DFT results

formula; space group; system; method; result
V2WN3; P3; +1% biaxial strain in the (0001) plane; DFT-r2SCAN; "lattice constant a 5.038 Å; lattice constant c 5.432 Å; density 9.115 g/cm³; mean distance to the nearest neighbour 1.983 Å; shortest distance from V to its first shell of neighbours 1.920 Å; longest distance from V to its first shell of neighbours 2.080 Å"
InGaTe2; No. 23; at 0.5 gigapascals; DFT-r2SCAN; "lattice constant a 6.963 Å; lattice constant b 8.308 Å; lattice constant c 8.411 Å; density 6.003 g/cm³; mean distance to the nearest neighbour 2.877 Å; shortest distance from Ga to its first shell of neighbours 2.656 Å"